Simulation summary

We ran transition-state theory on rev-vdW-DF2//r²SCAN+rVV10 on the reaction [C5HF6O2]* + MoO2Cl2 → Cl* + [C5HF6O2]MoO2Cl at a full inhibitor layer of hexafluoroacetylacetone (enol) (bound by Hhfac + OH* → C5HO2F6* + H2O; 2.7 per nm²), less one molecule per cell, on a-Al2O3 with a surface OH coverage of 7.2 per nm² (1.11 nm² supercell, gas pressure 10 Pa) (remark: not checked against measurements; from a constrained structure, not a true saddle; one patch of a glass that a learned potential made; the constraint may raise the top; the products lie above the transition state; the slab has a lower form; with estimated vibrations) and found that its lg(k/s⁻¹) for the reaction starting from the adsorbed state, 400 °C is 2.6. When the reaction [C4H9S]* + Hf(MeCp)2Me(OMe) → Me* + [C4H9S]Hf(MeCp)2(OMe) (Hf(MeCp)2Me(OMe) = methoxo(methyl)bis(methylcyclopentadienyl)hafnium) at a full inhibitor layer of butanethiol (bound by BuSH → C4H9S* + ½ H2; 5.7 per nm²), less one molecule per cell, on bare Ru(0001) slab (1.57 nm² supercell, gas pressure 10 Pa) is calculated with transition-state theory on optB88-vdW//r²SCAN+rVV10 (remark: not checked against measurements; from a constrained structure, not a true saddle; with estimated vibrations), the lg(k/s⁻¹) for the reaction starting from the adsorbed state, 250 °C is -26.3. We ran transition-state theory on optB88-vdW//r²SCAN+rVV10 on the reaction [C5H13O2Si]* + Mo(PhEt)2 → [C5H13O2Si]Mo(PhEt)* + PhEt (Mo(PhEt)2 = bis(ethylbenzene)molybdenum) at a full inhibitor layer of trimethoxy(propyl)silane (bound by Si(nPr)(OMe)3 + H* → SiC5H13O2* + CH4O; 2.8 per nm²), less one molecule per cell, on amorphous SiO2 with 4.1 OH per nm² (1.45 nm² cell, gas at 10 Pa) (remark: not checked against measurements; from a constrained structure, not a true saddle; one patch of a glass that a learned potential made; the constraint may raise the top; the slab has a lower form; with estimated vibrations) and found that its lg(k/s⁻¹) for the reaction starting from the adsorbed state, 250 °C is -14.0. We ran transition-state theory on optB88-vdW//r²SCAN+rVV10 on the reaction HfCp(OMe)3 → Hf(C5H5)(OMe)2* + OMe* (HfCp(OMe)3 = (cyclopentadienyl)trimethoxohafnium) on amorphous HfO2 with 6.7 OH per nm² (1.19 nm² cell, gas at 10 Pa) (remark: r2SCAN+rVV10 missed its lab check on sticking probabilities; a lower path may exist; one patch of a glass that a learned potential made; with estimated vibrations) and found that its lg(k/s⁻¹) for the reaction starting from the adsorbed state, 250 °C is 1.1. When the reaction HfCpCl3 → C5H4Cl3Hf* + H* (by C-H scission; HfCpCl3 = trichloro(cyclopentadienyl)hafnium) at a full inhibitor layer of acetic acid (bound by AcOH → C2H3O2* + ½ H2; 7.4 per nm²) on bare W(110) slab (1.48 nm² supercell, gas pressure 10 Pa) is calculated with transition-state theory on rev-vdW-DF2//r²SCAN+rVV10 (remark: not checked against measurements; from a constrained structure, not a true saddle; the inhibitors move aside, over an unknown barrier; with estimated vibrations), the lg(k/s⁻¹) for the reaction starting from the adsorbed state, 250 °C is -40.7. We ran transition-state theory on optB88-vdW//r²SCAN+rVV10 on the reaction [C5H7O2]* + Ru(EtCp)(dmpd) → dmpd* + [C5H7O2]Ru(EtCp) (Ru(EtCp)(dmpd) = (2,4-dimethylpentadienyl)(ethylcyclopentadienyl)ruthenium) at a full inhibitor layer of acetylacetone (enol) (bound by Hacac + NH2* → C5H7O2* + NH3; 3.4 per nm²), less one molecule per cell, on amorphous Si3N4 with 4.3 NH2 and 4.3 NH per nm² (1.16 nm² cell, gas at 10 Pa) (remark: not checked against measurements; crowded by its periodic images; from a constrained structure, not a true saddle; its edge-sharing tetrahedra may be unusually reactive; one patch of a glass that a learned potential made; the slab has a lower form; with estimated vibrations) and found that its lg(k/s⁻¹) for the reaction starting from the adsorbed state, 250 °C is -53.7. When the reaction MoCl5 → MoCl4* + Cl* at a full inhibitor layer of butanethiol (bound by BuSH → C4H9S* + ½ H2; 5.6 per nm²), less one molecule per cell, on clean (100) surface of TiN (1.78 nm² supercell, gas pressure 10 Pa) is calculated with transition-state theory on optB88-vdW//r²SCAN+rVV10 (remark: not checked against measurements; from a constrained structure, not a true saddle; other bonds change too; the adsorbed precursor is ionized, so this holds only at about one per cell; the inhibitors move aside, over an unknown barrier; the reference layer relaxed to a lower form; the top may be a constrained point on the way into the layer; with estimated vibrations), the lg(k/s⁻¹) for the reaction starting from the adsorbed state, 400 °C is 1.7.